Simulation summary

## Si(111) with one chemisorbed fluorine atom on every atop site, recoil ejection of SiF from the surface, recoil: 7.628 eV to whole SiF, direction: outward normal, Si-Si bonds to surface: 3, depth of group's Si below highest atom: 1.61 Å, cell: 1.15 nm², temperature: 0 K, one trajectory
r2SCAN molecular dynamics results
magnetic moment within the SiF's atomic spheres (at 9.45 fs): 0.00 μB
magnetic moment within the SiF's atomic spheres (at 20.08 fs): 0.00 μB
magnetic moment within the SiF's atomic spheres (at 33.76 fs): 0.20 μB
magnetic moment within the SiF's atomic spheres (at 50.28 fs): 0.08 μB
magnetic moment within the SiF's atomic spheres (at 68.81 fs): 0.10 μB
magnetic moment within the SiF's atomic spheres (at 91.69 fs): 0.17 μB

## amorphous InGaZnO4 with a low mass density of 5.53 g cm⁻³, In atom (bonded to 6 O at 2.11 to 2.24 Å), pristine structure from quench run 8
LAK on r2SCAN geometries results
remark: such values missed their lab check, which had only other elements; a learned potential made the glass
quadrupole coupling C_Q of ¹¹⁵In: 144 MHz

## reaction Ni(tmeda)Cl* + AlH(CH3)2Cl* → Ni(tmeda)(CH3)Cl* + AlH(CH3)Cl* on Al/Ni-terminated NiAl(110), tmeda: tetramethylethylenediamine
harmonic transition-state theory on rev-vdW-DF2 results
remark: this method missed its lab check on barriers; a bond is so stretched that an adsorbate may be little more than its pieces; only an estimate, as no saddle converged; further bonds break past the saddle
log10 of the backward rate constant in s⁻¹ (300 °C, per site at unit coverages): 3.1

## amorphous Ru37Ta37N26
DFT-r2SCAN results
remark: not checked against measurements; a learned potential made the glass
density: 13.24 g/cm³
rough bulk modulus: 230 GPa

## the gas-phase reaction Ni(CO)3(PEt3) → Ni(CO)2(PEt3) + CO
a collision-limit estimate on ωB97M(2)//PBE0-D3(BJ) results
remark: not checked against measurements
log10 of an upper bound on the high-pressure rate constant in s⁻¹ (200 °C): 0.4
log10 of an upper bound on the high-pressure rate constant in s⁻¹ (300 °C): 3.7
log10 of an upper bound on the high-pressure rate constant in s⁻¹ (400 °C): 5.9

## the gas-phase dissociative electron attachment e⁻ + MoSCl → MoS⁻ + Cl
r2SCAN-D4//ωB97X-D3(BJ) results
remark: not checked against measurements
thermochemical threshold energy at 0 K: 2.87 eV

## rutile TiO2 [P42/mnm], Pt_Ti
r2SCAN with HSE06 band edges results
remark: spin-orbit coupling matters here, and is left out; less sure for a partly filled d or f shell; a charge may not be stable; the host's gap is unsure
transition level above valence band (+2/+1): 0.63 eV
transition level below conduction band (+2/+1): 2.75 eV
transition level above valence band (+1/0): 0.79 eV
transition level below conduction band (+1/0): 2.59 eV
transition level above valence band (0/-1): 2.71 eV
transition level below conduction band (0/-1): 0.67 eV

## one Zn atom on free-standing pristine monolayer GaS
r2SCAN+rVV10 results
remark: this method missed its lab check
binding energy (at its deepest site, against the free atom, positive if bound): 0.12 eV
energy relative to the free atom (at the transition state for passing through): 1.68 eV
energy relative to bulk Zn (at its deepest site): 1.57 eV
energy relative to bulk Zn (at the transition state for passing through): 3.37 eV

## Ge(100)-(2×1) surface made up of H–Ge–Ge–SH dimers with all SH groups on one side of the row, band of the bend of SH bonded to Ge (4 modes per cell), 1.3 nm² supercell
r2SCAN+rVV10 results
harmonic wavenumber of the band's lowest mode: 697 cm-1
harmonic wavenumber of the band's highest mode: 753 cm-1

## gas-phase dissociative electron attachment e⁻ + TiCl3(OEt) → TiCl3 + OEt⁻
ωB97M-V//ωB97X-D3(BJ) results
remark: not checked against measurements
thermochemical threshold energy at 0 K: 2.28 eV

## monoclinic As2Se3 [P21/c], interstitial Ti
DD-RSH-CAM results
distance from the Ti atom to its nearest neighbour, Se (charge +3): 2.48 Å
distance from the Ti atom to its nearest neighbour, Se (charge +2): 2.67 Å
distance from the Ti atom to its nearest neighbour, Se (charge 0): 2.39 Å
distance from the Ti atom to its nearest neighbour, Se (charge -1): 2.46 Å
distance from the Ti atom to its nearest neighbour, Se (charge -2): 2.42 Å

## 3C-SiC [F-43m], Fe_C, off-site Fe (Fe_i-vacancy-like), q = +1, spin moment 1 μB per defect, n_def = 1×10²⁰ cm⁻³, carrier scattering not included
PBEsol (partly with r2SCAN force constants) + T-matrix and Boltzmann transport results
remark: the same calculation in r2SCAN missed its lab check on dopants that give free carriers; the defect's scattering is probably a little low; leaves out scattering by the defect's spin or reorientation; may not be converged in the phonon mesh; from a small supercell, whose images affect the defect strongly; rough, as it relaxed to another structure than r2SCAN's; that move may be an artifact of one k-point; sensitive to a small gap between the defect's levels
lattice thermal conductivity at 200 K: 206 W/(m K)
lattice thermal conductivity at 400 K: 122 W/(m K)
lattice thermal conductivity at 600 K: 90.9 W/(m K)

## gaseous Fe(CO)4(OH2), name: aquatetracarbonyliron
ωB97M-V without VV10//ωB97X-D3(BJ) results
dipole moment: 4.10 D

## NbS3-HP [P21/m], r2SCAN structure, axes b < a < c
LAK + Boltzmann transport with a constant relaxation time results
remark: the same calculation in r2SCAN missed its lab check on Hall coefficients for a constant mean free path; without dispersion, so weakly bound layers or chains may lie too far apart; a component's sign depends on the scattering that is assumed; so anisotropic that a polycrystal's value can lie far from the mean; numerically unsure, as it hardly conducts in one direction
ordinary weak-field Hall coefficient at 295 K (negative if electron-like) (averaged over directions): -20.4 ×10⁻¹⁰ m³/C

## gas-phase reaction RuCp(allyl)(CO) → Ru(allyl)(CO) + Cp
a collision-limit estimate on ωB97M-V//PBE0-D3(BJ) results
remark: not checked against measurements; unsure, as CCSD(T) disagrees
log10 of an upper bound on the high-pressure rate constant in s⁻¹ (200 °C): -25.4
log10 of an upper bound on the high-pressure rate constant in s⁻¹ (300 °C): -17.3
log10 of an upper bound on the high-pressure rate constant in s⁻¹ (400 °C): -11.5

## one Co atom on free-standing pristine monolayer 1H-WS2
r2SCAN+rVV10 results
remark: not checked against measurements
barrier to pass through the sheet from where it lands: 3.13 eV

## Sc-doped wurtzite AlN with Sc on 41.7% of cation sites, (0001) film, equibiaxial strain -2%, one SQS realization, cell contents Al28Sc20N48
r2SCAN+rVV10 results
mean Bader charge of Al: 2.49 e
mean Bader charge of Sc: 1.87 e
mean Bader charge of N: -2.23 e

## La-doped wurtzite Al0.75Sc0.25N with La on 16.7% of cation sites, fully relaxed Al28Sc12La8N48 supercell, one special quasi-random structure
DFT-PBEsol results
remark: the same calculation in r2SCAN+rVV10 missed its lab check
electromechanical coupling kt²: 13.7 %

## amorphous In-Zn oxide (In:Zn = 1:1), In atom (bonded to 6 O; 3.76 Å from the defect) at an O vacancy holding two H (charge 0; as two H on metals; the missing O was bonded to 2 In and 1 Zn; nearest metals Zn at 1.9 Å, In at 2.0 Å, In at 2.1 Å, In at 3.1 Å and In at 3.4 Å)
HSE06 on r2SCAN geometries results
remark: such values missed their lab check, which had only other elements; a learned potential made the glass; includes a lasting rearrangement of the glass
quadrupole coupling C_Q of ¹¹⁵In: 160 MHz

## alpha-quartz SiO2 [P3221], P on Si's site next to S on O's site, charge -1, atom: P with 3 O at 1.65 to 1.68 Å, part of the defect
r2SCAN ΔSCF results
remark: such values missed their lab check, which had only other elements
core-level P 2p binding-energy shift (relative to P on Si's site at charge +1): -5.41 eV
initial-state part of the P 2p shift (relative to P on Si's site at charge +1): -4.98 eV
final-state (screening) part of the P 2p shift (relative to P on Si's site at charge +1): -0.43 eV

## S migration along the Σ9 (221)[1-10] symmetrical tilt grain boundary in fcc Ag
DFT-PBEsol results
remark: the same calculation in r2SCAN missed its lab check
segregation energy from its most stable site in bulk Ag (negative if bound): -0.44 eV

## gaseous Si(O)H2, name: dihydridooxosilicon
CCSD(T)//ωB97X-D3(BJ) results
vertical ionization energy: 10.95 eV

## clean (100) surface of MgO, F atom (bonded to 2 Mg of the surface) of reacted F2 (split into 2 × F (on Mg)), θ = 0.71 nm⁻²
r2SCAN+rVV10 results
remark: other products may be lower
shortest bond length F-Mg (to the surface): 1.97 Å
longest bond length F-Mg (to the surface): 2.01 Å
height above the adsorbate-free surface's top heavy atom: 1.7 Å

## Ru(0001) with adsorbed CO and no other surface species or termination layer, adsorbed without dissociation, 0.99/nm²
vdW-DF2 results
shortest bond from adsorbate C to surface Ru: 1.92 Å